DFT results

r²SCAN predicts that Mn substituting for Si at the Σ11 (113)[1-10] symmetric tilt grain boundary in fluorite CoSi2 (most stable site, one solute atom per 0.94 nm²) has a shortest Mn-Co distance from the solute of 2.47 Å, a shortest Mn-Si distance from the solute of 2.50 Å, a Hirshfeld magnetic moment of the Mn solute of 3.63 μB and a Voronoi volume of the Mn solute of 14.6 Å³.